Computed values

crystal, symmetry, case, functional, density of states within about 0.2 eV of the Fermi level [states/eV per atom], energy relative to the unstrained cell [meV/atom], "mean in-plane stress, positive in tension [GPa]"
Y3SiN, Cmcm, "+1% biaxial strain in the (001) plane, other dimensions held", DFT-PBEsol, 0.914, 2.202, 1.945